We ran rev-vdW-DF2//r2SCAN+rVV10 on the reaction O-H* + Hf(MeCp)2Me2 → O-Hf(MeCp)2Me* + CH4 (Hf(MeCp)2Me2 = dimethylbis(methylcyclopentadienyl)hafnium) at a full inhibitor layer of (dimethylamino)trimethylsilane (bound by SiMe3(NMe2) + H* → SiC3H9* + C2H7N; 2.8 per nm²), less one molecule per cell, on amorphous SiO2 film surface with an areal OH density of 4.1/nm² (surface cell area 1.45 nm²) (remark: not checked against measurements; one patch of a glass that a learned potential made; the slab has a lower form) and found that its TS energy relative to separated reactants is 0.40 eV, its barrier height measured from the adsorbed state is 1.19 eV, its inhibitor-induced shift in transition-state energy (inhibited minus uninhibited surface, each at its best site) is 0.85 eV, its reaction energy from the separated reactants to the adsorbed products is -1.25 eV and its reaction energy including product desorption, relative to the separated reactants is -1.77 eV.
When the reaction Ru(tmm)(CO)3 → Ru(tmm)(CO)2* + CO (Ru(tmm)(CO)3 = tricarbonyl(trimethylenemethane)ruthenium) at a full inhibitor layer of 3-hexyne (bound by hexyne + H* → C6H11*; 2.7 per nm²), less one molecule per cell, on amorphous TiO2 film surface with an areal OH density of 4.1/nm² (surface cell area 1.46 nm²) is calculated with r2SCAN+rVV10 (remark: not checked against measurements; an unconfirmed saddle; one patch of a glass that a learned potential made), the TS energy relative to separated reactants is 0.94 eV, the barrier height measured from the adsorbed state is 1.66 eV and the inhibitor-induced shift in transition-state energy (inhibited minus uninhibited surface, each at its best site) is -0.04 eV.
When the reaction HfCp(OMe)3 → Hf(C5H5)(OMe)2* + OMe* (HfCp(OMe)3 = (cyclopentadienyl)trimethoxohafnium) at a full inhibitor layer of butanethiol (bound by BuSH → C4H9S* + ½ H2; 5.7 per nm²) on clean Ru(0001) surface (surface cell area 1.57 nm²) is calculated with optB88-vdW//r2SCAN+rVV10 (remark: not checked against measurements; a structure isn't fully relaxed; from a constrained structure, not a true saddle), the TS energy relative to separated reactants is 5.85 eV, the barrier height measured from the adsorbed state is 6.56 eV and the inhibitor-induced shift in transition-state energy (inhibited minus uninhibited surface, each at its best site) is 7.78 eV.
We ran r2SCAN+rVV10 on the reaction [C5H7O2]* + TiCl4 → Cl* + [C5H7O2]TiCl3* at a full inhibitor layer of acetylacetone (enol) (bound by Hacac → C5H7O2* + ½ H2; 3.4 per nm²) on bare TiN(100) (1.78 nm² cell) (remark: not checked against measurements; from a constrained structure, not a true saddle; the top may be a constrained point on the way into the layer) and found that its TS energy relative to separated reactants is 0.60 eV.
When the reaction O-H* + MoO2Cl2 → O-MoO2Cl* + HCl at a full inhibitor layer of hexanethiol (bound by HexSH + OH* → C6H13S* + H2O; 4.5 per nm²), less one molecule per cell, on amorphous Al2O3 film surface with an areal OH density of 7.2/nm² (surface cell area 1.11 nm²) is calculated with rev-vdW-DF2//r2SCAN+rVV10 (remark: not checked against measurements; from a constrained structure, not a true saddle; one patch of a glass that a learned potential made; the slab has a lower form), the TS energy relative to separated reactants is 0.48 eV and the barrier height measured from the adsorbed state is 0.87 eV.
When the reaction [C2H5O]* + HfCp2Me2 → Me* + [C2H5O]Hf(C5H5)2Me (HfCp2Me2 = bis(cyclopentadienyl)dimethylhafnium) at a full inhibitor layer of ethanol (bound by EtOH → C2H5O* + ½ H2; 6.7 per nm²), less one molecule per cell, on clean W(110) surface (surface cell area 1.48 nm²) is calculated with rev-vdW-DF2//r2SCAN+rVV10 (remark: not checked against measurements; a higher saddle may lie on the way; an inhibitor lifts off the surface, over an unknown barrier; includes a rearrangement of the surface; the reference layer relaxed to a lower form; the top may be a constrained point on the way into the layer), the TS energy relative to separated reactants is 1.89 eV.
When the reaction C2H3O2* + NH3 → AcOH + NH2* at a full inhibitor layer of acetic acid (bound by AcOH → C2H3O2* + ½ H2; 6.7 per nm²) on clean Cu(111) surface (surface cell area 1.48 nm²) is calculated with RPBE//r2SCAN+rVV10 (remark: r2SCAN+rVV10 missed its lab check on layers' densities and losses; other bonds change too), the TS energy relative to separated reactants is 1.25 eV, the reaction energy from the separated reactants to the adsorbed products is 1.24 eV, the reaction energy including product desorption, relative to the separated reactants is 0.12 eV and the energy of desorption of the volatile product is -1.12 eV.
We ran optB88-vdW//r2SCAN+rVV10 on the reaction O-H* + Ru(EtCp)2 → O-Ru(EtCp)* + EtCpH (Ru(EtCp)2 = bis(ethylcyclopentadienyl)ruthenium) at a full inhibitor layer of 3-hexyne (bound by hexyne + H* → C6H11*; 3.0 per nm²), less one molecule per cell, on hydroxylated m-ZrO2(-111) with 4.5 bridging OH/nm² (surface cell area 1.33 nm²) (remark: not checked against measurements; the reference layer relaxed to a lower form) and found that its TS energy relative to separated reactants is 0.90 eV, its barrier height measured from the adsorbed state is 1.86 eV, its inhibitor-induced shift in transition-state energy (inhibited minus uninhibited surface, each at its best site) is 0.36 eV, its reaction energy from the separated reactants to the adsorbed products is 0.77 eV and its reaction energy including product desorption, relative to the separated reactants is 1.96 eV.
We ran r2SCAN+rVV10 on the reaction N-H* + HfCl4 → N-HfCl3* + HCl at a full inhibitor layer of hexafluoroacetylacetone (enol) (bound by Hhfac + NH2* → C5HO2F6* + NH3; 1.7 per nm²), less one molecule per cell, on amorphous Si3N4 with 4.3 NH2 and 4.3 NH per 100 Å² of surface (surface cell area 1.16 nm²) (remark: not checked against measurements; an unconfirmed saddle; its edge-sharing tetrahedra may be unusually reactive; one patch of a glass that a learned potential made; the slab has a lower form) and found that its TS energy relative to separated reactants is -0.48 eV, its barrier height measured from the adsorbed state is 1.38 eV and its inhibitor-induced shift in transition-state energy (inhibited minus uninhibited surface, each at its best site) is 0.81 eV.
We ran r2SCAN+rVV10 on the reaction Ru(tmm)(CO)3 → Ru(tmm)(CO)2* + CO (Ru(tmm)(CO)3 = tricarbonyl(trimethylenemethane)ruthenium) at a full inhibitor layer of butylphosphonic acid (bound by BuPO3H2 + OH* → PC4H10O3* + H2O; 5.6 per nm²), less one molecule per cell, on Cu2O(100) with 5.6 bridging OH/nm² (model of native copper oxide) (surface cell area 1.43 nm²) (remark: not checked against measurements; a structure isn't fully relaxed; a surface atom is drawn up, over an unknown barrier; from a constrained structure, not a true saddle; the reference layer relaxed to a lower form) and found that its TS energy relative to separated reactants is 2.93 eV, its barrier height measured from the adsorbed state is 3.56 eV and its inhibitor-induced shift in transition-state energy (inhibited minus uninhibited surface, each at its best site) is 2.47 eV.
When the reaction Si-O + H2 → Si-H + H-O of one molecule with one Si-O bond in CH2-bridged OSG (SiCOH) with CH2 at 25% of the bridging sites (modeled as Si32C16O48H32) (search over bonds of this kind, lowest result) is calculated with r2SCAN on r2SCAN+rVV10 geometries (remark: barely checked against measurements; the glass is a bond-switching model; probably about 0.2 eV too low, to judge by coupled cluster on molecules), the barrier height ΔE‡ relative to the infinitely separated molecule and glass is 2.26 eV.
When the reaction MoO2Cl2 → MoO2Cl* + Cl* at a full inhibitor layer of 1,3-dimethylimidazol-2-ylidene (bound by IMe → C5H7N2* + ½ H2; 2.6 per nm²), less one molecule per cell, on clean Mo(110) surface (surface cell area 1.54 nm²) is calculated with rev-vdW-DF2//r2SCAN+rVV10 (remark: not checked against measurements; a structure isn't fully relaxed; from a constrained structure, not a true saddle; its electronic state is in doubt), the TS energy relative to separated reactants is -3.87 eV and the barrier height measured from the adsorbed state is 0.89 eV.
When the reaction Si-O + HF → Si-F + H-O of one molecule with one Si-O bond in SiOₓ glass (x = 1.75, simulated as Si40O70) (attack on Si bonded to 3 O and 1 Si at one representative 1.63 Å bond, leaving O bonded to 2 Si, 147° bond angle at that O) is calculated with PBE0-D3(BJ) on r2SCAN+rVV10 geometries (remark: barely checked against measurements; the glass is a bond-switching model; probably about 0.2 eV too low, to judge by coupled cluster on molecules; the attacked bond doesn't fully break), the barrier height ΔE‡ relative to the infinitely separated molecule and glass is 1.33 eV and the barrier height from the molecule's lowest-energy configuration adjacent to the bond is 1.58 eV.
We ran HSE06-D3(BJ)//r2SCAN+rVV10 on the reaction aniline → NHPh* + H* (by N-H scission) on wurtzite CoO(0001) with 5.7 bridging OH per nm² (a model of cobalt's native oxide) (1.40 nm² cell) (remark: r2SCAN+rVV10 missed its lab check on barriers; a lower path may exist) and found that its TS energy relative to separated reactants is -0.44 eV.
When the reaction Si-CH3 + H2 → Si-H + CH4 of one molecule with one Si-CH3 bond in carbon-doped oxide (SiCOH) with one CH3 per Si (amorphous Si22C22O33H66 model) (site-averaged over 3 representative bonds) is calculated with r2SCAN+rVV10 (remark: barely checked against measurements; the glass is a bond-switching model; probably about 0.2 eV too low, to judge by coupled cluster on molecules), the barrier height ΔE‡ relative to the infinitely separated molecule and glass is 3.01 eV and the barrier height from the molecule's lowest-energy configuration adjacent to the bond is 3.05 eV.
We ran HSE06-D3(BJ)//r2SCAN+rVV10 on the reaction O-H* + MoO2Cl2 → O-MoO2Cl* + HCl at a full inhibitor layer of butylphosphonic acid (bound by BuPO3H2 + OH* → PC4H10O3* + H2O; 3.3 per nm²), less one molecule per cell, on amorphous HfO2 film surface with an areal OH density of 6.7/nm² (surface cell area 1.19 nm²) (remark: not checked against measurements; one patch of a glass that a learned potential made) and found that its TS energy relative to separated reactants is -0.32 eV, its barrier height measured from the adsorbed state is 0.94 eV, its inhibitor-induced shift in transition-state energy (inhibited minus uninhibited surface, each at its best site) is 0.83 eV, its reaction energy from the separated reactants to the adsorbed products is -0.66 eV and its reaction energy including product desorption, relative to the separated reactants is -0.63 eV.